Simulation summary

compound & system & theory & remark & result \\
\hline
graphite(0001) slab & one impact of a neutral 48 eV Ar atom, incident along the normal, on a line that passes 0.08 Å from C at the top and 1.36 Å from C at the top, slab at 0 K & r2SCAN molecular dynamics & one trajectory, not a mean & kinetic energy of the remaining atoms at the end of the simulation (262 fs) 13.58 eV; rise in the system's potential energy when the run ends at 262 fs 14.11 eV; accumulated damping loss E_damp to the surrounding solid at the last time step (t = 262 fs) 11.81 eV \\
adsorbate-free W(100) & one impact of a neutral 8 eV He atom, incident along the normal, on a line that passes 1.81 Å from W at the top and 1.89 Å from W at the top, slab at 0 K & r2SCAN molecular dynamics & one trajectory, not a mean & kinetic energy of the remaining atoms at the end of the simulation (136 fs) 1.09 eV; rise in the system's potential energy when the run ends at 136 fs 0.54 eV; accumulated damping loss E_damp to the surrounding solid at the last time step (t = 136 fs) 0.11 eV \\
bare Si(100), with buckled dimers (p(2×2)) & one impact of a neutral 25 eV Ar atom, incident along the normal, on a line that passes 1.79 Å from Si at the top and 0.84 Å from Si 1.4 Å below the top, slab at 0 K & r2SCAN molecular dynamics & one trajectory, not a mean & kinetic energy of the remaining atoms at the end of the simulation (463 fs) 6.96 eV; rise in the system's potential energy when the run ends at 463 fs 8.88 eV; accumulated damping loss E_damp to the surrounding solid at the last time step (t = 463 fs) 8.33 eV \\